First-principles data

Formula & Space group & Case & Method & Result \\
\hline
Fe10SnSi & C2/m & - & SevenNet-l3i5 (machine-learned potential) & lowest zone-centre optic mode frequency (negative when imaginary) -36.73 cm^-1 \\
Ru2FeAl & Fm-3m, No. 225 & ++−− spin pattern & DFT (r2SCAN) & max. atomic spin moment m_s 3.067 μB \\